Ba2CuN2 in I4/mmm, (100) surface, 8.0 Å film
functional: r2SCAN meta-GGA
electronic density of states near the Fermi level (within about 0.2 eV): 0.796 states/eV per atom

Li<sub>4</sub>SrBi<sub>2</sub> (11-20) surface in R-3m, no. 166, 7.2 Å film
functional: PET-MAD-S 1.6 (machine-learned potential)
surface formation energy: 0.68 J m-2

TiNb<sub>4</sub>Mo<sub>5</sub> (110) surface in P4/mmm, no. 123, 4.5 Å film
functional: HSEsol
remark: doubtful
electronic density of states near the Fermi level (within about 0.2 eV): 1.074 states/eV per atom

BaAgO<sub>2</sub> in Cmmm, no. 65
functional: HSE06 hybrid DFT
Θ<sub>D</sub> (elastic): 345.2 K

Sc<sub>5</sub>As<sub>4</sub>S in I4/m, no. 87
functional: optB88-vdW
electronic density of states near the Fermi level (within about 0.4 eV): 0.259 states/eV per atom

SrAgP in P6<sub>3</sub>/mmc, no. 194, Ca substitutional on Sr (Ca<sub>Sr</sub>), 1 in 18
functional: DD-r2SCANH
computed widest DOS gap near the Fermi level E<sub>F</sub>: 1.064 eV
computed gap between the highest occupied and lowest unoccupied levels: 1.064 eV

MgZr2Ti in P4/mmm
functional: HISS
electronic density of states near the Fermi level (within about 0.2 eV): 0.589 states/eV per atom

Zr<sub>6</sub>GaBi<sub>2</sub> (10-10) surface in P-62m, no. 189, 13.3 Å film
functional: DFT (PBEsol)
work function φ: 3.72 eV

Ti2TaFe in P4/mmm, (110) surface, 10.5 Å film
functional: r2SCAN+rVV10
work function φ: 4.46 eV

CdAg<sub>5</sub>Al<sub>10</sub> in Cm, no. 8, far pair
functional: r2SCAN meta-GGA
minimum Cd–Cd separation: 4.970 angstrom

AlPS<sub>4</sub> in C2/m, no. 12, neutral P self-interstitial (P<sub>i</sub>), 48-atom cell
functional: r2SCAN+rVV10
remark: doubtful: the result may have an error that comes from the set-up or the analysis
largest atomic spin magnetic moment: 0.246 μB

Cr<sub>3</sub>N<sub>2</sub> in R-3c, no. 167, neutral interstitial C (C<sub>i</sub>), 40-atom cell
functional: optB86b-vdW
remark: doubtful: the average over energy may be far from the value at the Fermi level itself, and can even change the other way
electronic density of states near the Fermi level (within about 0.4 eV): 0.972 states/eV per atom

MgLaSb2 in P4/nmm, neutral Mg vacancy, 32-atom cell, from the pure elements
functional: PET-OMat-S (machine-learned potential)
defect formation enthalpy ΔH<sub>f</sub>: -0.29 eV

ZnSnSb2 in I-42d, Li substituting for Zn, 1 in 8
functional: SCAN
remark: doubtful: it includes the strain energy of another functional's geometry
ΔE<sub>sub</sub>: -0.13 eV

Hf<sub>2</sub>Zr<sub>3</sub>C<sub>2</sub>N<sub>3</sub> in Cm, no. 8, neutral Zr-on-Hf antisite (Zr<sub>Hf</sub>) (next to 6 N), 30-atom cell
functional: r2SCAN+SOC
electronic density of states near the Fermi level (within about 0.4 eV): 0.223 states/eV per atom

Ba2GaSi3 in Fmmm, neutral Ga vacancy, 24-atom cell, from the pure elements
functional: HSE06 hybrid DFT
remark: doubtful: it includes the strain energy of another functional's geometry
defect formation enthalpy ΔH<sub>f</sub>: 0.74 eV